Computed values

Task: estimate the DFT-LDA result for Bi at the Zr position in ZrGe2SiO8 (space group C2/m, #12) (1 in 4).
Answer: lattice constant a 8.693 Å, lattice constant b 5.942 Å, lattice constant c 4.467 Å, mean distance from the doped site to its 6 nearest neighbours 2.149 Å and change in volume per atom 1.164 %

Q: What does GGA-PBE give for a neutral Ru antisite on the Cu site in RuCuAl2 (space group P4/mmm, #123) (32-atom cell)?
A: The density of states within about 0.4 eV of the Fermi level is 0.288 states/eV per atom.

Q: What does GGA-PBEsol give for Ga at the Si position (8-fold site) in ZrCuSi2 (space group P4/nmm, #129) (1 in 16)?
A: The density of states within about 0.4 eV of the Fermi level is 0.413 states/eV per atom.

Task: estimate the PBE+D3(BJ) result for a neutral vacant Mo site (next to 3 S and 3 Te) in Mo2S2SeTe (space group P3m1, #156) (24-atom cell, from the pure elements).
Answer: defect formation energy 3.94 eV